## tetragonal SnThPo (space group P4/nmm)
r2SCAN+rVV10 results
net magnetic moment μ: 0.00 Bohr magnetons per atom

## orthorhombic Sn₂AlLa (space group Cmcm)
DFT-r2SCAN results
net magnetic moment μ: 0.00 Bohr magnetons per atom

## RbNa2As (space group Fm-3m)
DFT-r2SCAN results
net magnetic moment μ: 0.00 Bohr magnetons per atom

## orthorhombic GaPtBa (space group Pnma)
DFT-PBE results
net magnetic moment μ: 0.00 Bohr magnetons per atom

## Be4B (space group P-3m1)
DFT-r2SCAN results
net magnetic moment μ: 0.00 Bohr magnetons per atom

## cubic SnTiRa₂O₆ (space group Fm3̄m)
DFT-r2SCAN results
net magnetic moment μ: 0.00 Bohr magnetons per atom

## KBaRu4As4 (space group Cmmm)
DFT-r2SCAN results
net magnetic moment μ: 0.00 Bohr magnetons per atom

## tetragonal ThLuP₂ (space group P4/mmm)
DFT-r2SCAN results
net magnetic moment μ: 0.00 Bohr magnetons per atom